{"formula": "K2MnPt2", "sg": "#72", "xc": "r2SCAN", "total magnetic moment per atom [μB per atom]": 0.0}
{"formula": "ordered Mg0.5Hg0.5Te", "sg": "#122", "xc": "r2SCAN+rVV10", "total magnetic moment per atom [μB per atom]": 0.0}
{"formula": "TiNiSi-type NbOsSi", "xc": "PBE", "mean atomic volume [Å³ per atom]": 15}
{"formula": "ThSeBr2", "sg": "#12", "xc": "rev-vdW-DF2", "mean atomic volume [Å³ per atom]": 29}
{"formula": "Sr2ZnP2", "sg": "#36", "xc": "LAK", "total magnetic moment per atom [μB per atom]": 0.0}
{"formula": "NaCuNb2S4", "sg": "#187", "xc": "r2SCAN", "mean atomic volume [Å³ per atom]": 17}
{"formula": "Na2LaAcS4", "sg": "R-3m", "xc": "r2SCAN+rVV10", "total magnetic moment per atom [μB per atom]": 0.0}
{"formula": "Sr2AcOsO6", "sg": "#14", "xc": "r2SCAN", "maximum on-site magnetic moment [Bohr magnetons]": 1.41, "magnetization [T]": 0.00, "energy change from FM to the most stable non-FM ordering [meV per magnetic atom]": -21}
{"formula": "Rh2Pd3In6", "sg": "#123", "xc": "PBE", "elastic shear modulus [GPa]": 29, "tensile modulus [GPa]": 80}
{"formula": "LaAgCdAs2", "sg": "#156", "xc": "r2SCAN+rVV10", "total magnetic moment per atom [μB per atom]": 0.0}
{"formula": "CsTaI6", "sg": "#163", "xc": "r2SCAN+rVV10", "mean atomic volume [Å³ per atom]": 49}
{"formula": "LaPt2Si2", "sg": "I4/mmm", "xc": "PBE", "density ρ [g cm⁻³]": 10.27, "energy relative to the most stable decomposition products [meV/atom]": 51, "cohesion energy [eV/atom]": 5.95, "total DOS at the Fermi energy [per eV per atom]": 0.38}
{"formula": "manganese monoxide", "sg": "#31", "xc": "r2SCAN", "formation energy from the elements [eV/atom]": -1.9, "experiment": "MnO (cubic, Fm-3m): formation enthalpy = -385.1 kJ/mol (298 K)"}
{"formula": "Se2S10", "sg": "#12", "xc": "r2SCAN+D4", "computed direct band gap [eV]": 2.45}
{"formula": "PbFeU6O16", "sg": "Immm", "xc": "r2SCAN+U+rVV10", "remark": "the magnetic order is undecided", "maximum on-site magnetic moment [Bohr magnetons]": 3.62, "magnetization [T]": 0.45, "absolute DOS spin polarization at E_F [%]": 100, "energy change from FM to the most stable non-FM ordering [meV per magnetic atom]": 2}
{"formula": "Mn2FeSn3", "sg": "#65", "xc": "r2SCAN", "formation energy from the elements [eV/atom]": 0.0}